DFT results

When Si(C2H4NO2)2(OH)3⁻ (aq) (trigonal bipyramidal, singlet, ligand bound by 2 amine N; ligand, in any protonation state: glycinate) is calculated with ωB97M-V/SMD//B3LYP-D4 with no outer waters, the Wiberg bond order from Si to the ligand's amine N is 0.43, the lowest Wiberg bond order from Si to hydroxide is 0.71 and the highest Wiberg bond order from Si to hydroxide is 0.76. We ran ωB97X-D3(BJ) on an intermediate of the gas-phase ligand exchange MoCl4 + BH3 → MoHCl3 + BH2Cl (triplet, with both the old and the new bonds) and found that its entropy at 298 K and 1 bar relative to the separated reactants is -141.9 J/(mol K), its Mo-B distance (additional bond between the two reactants) is 2.23 Å, its Mo-B Mayer bond order (additional bond between the two reactants) is 0.46, its Mo-H distance (additional bond between the two reactants) is 1.95 Å, its Mo-H Mayer bond order (additional bond between the two reactants) is 0.27 and its total Hirshfeld charge on the first reactant's atoms is 0.06 e. We ran rev-vdW-DF2 on an isolated Mo adatom on a 1T-HfS2 monolayer (unreacted with the surface) (remark: the same calculation in r2SCAN+rVV10 missed its lab check) and found that its binding energy against the free atom (positive if bound) is 4.08 eV. When a defect pair of Li at an interstitial site and a monovacancy in diamond cubic Si (net spin 3 μB at charge 0 and 2 μB at charge -1) is calculated with r2SCAN (remark: the spin is unsure), the mass-weighted displacement ΔQ between the charge states (0/-1) is 1.63 amu^½ Å and the largest displacement of an atom between the charge states (0/-1) is 0.16 Å.